Simulation summary

With MACE-MPA-0 (machine-learned potential), we obtain for MoRe3 (#25) a Hill shear modulus of 45.33 GPa, an E_VRH of 129.0 GPa, a polycrystalline Poisson's ratio ν (Hill average) of 0.423, a longitudinal wave velocity of the polycrystalline aggregate of 4.378 km s⁻¹, a transverse sound velocity vt of the polycrystalline aggregate of 1.601 km s⁻¹ and a θD^el of 217.7 K. With PET-OMat-S (machine-learned potential), we obtain for Ni4GeS8 (#216) a Hill shear modulus of 18.64 GPa, an E_VRH of 50.58 GPa, an elastic constant C11 of 90.84 GPa, an elastic constant C12 of 33.24 GPa, an elastic constant C13 of 52.59 GPa and an elastic constant C33 of 72.00 GPa. Calculations on Ga2ScAlN4 (#160) with PET-OMat-S (machine-learned potential) yield a Hill shear modulus of 128.9 GPa, an E_VRH of 321.5 GPa, an elastic constant C11 of 428.5 GPa, an elastic constant C12 of 127.3 GPa, an elastic constant C13 of 83.76 GPa and an elastic constant C33 of 463.3 GPa. Calculations on PtNi4 (#166) with EAM (force field) yield a Hill shear modulus of 67.25 GPa, an E_VRH of 179.3 GPa, an elastic constant C11 of 289.6 GPa, an elastic constant C12 of 137.8 GPa, an elastic constant C13 of 115.2 GPa and an elastic constant C33 of 295.6 GPa.